Simulation summary

BEEF-vdW on rev-vdW-DF2 geometries predicts that an ordered monolayer of the carboxylic acid C19H38O2 (R-COOH → RCOO* + ½ H2, R = octadecyl) on clean Pd(111) (5.09 molecules per nm², 1 per cell) (remark: this kind of calculation missed its lab check; r2SCAN+rVV10's magnetism here may be an artefact; such changes were mostly too negative) has a work function shift ΔΦ on coating of -1.19 eV.